Task: estimate the HSE06@PBE result for ordered InSe0.5S0.5 (P21/m).
Answer: calculated band gap Eg 1.3 eV